First-principles data

Compound & Space group & Case & Functional & Remark & Result \\
\hline
Co1 W1 & P6$_{3}$/mmc & (21$\bar{3}$0) surface, NM calculation & PBEsol & - & surface formation energy 3.6 J m-2 \\
PbMg14FeSi8O32 & P-1 & - & r2SCAN+U & the magnetic order is undecided & net magnetic moment μ 0.1 μ_B/atom \\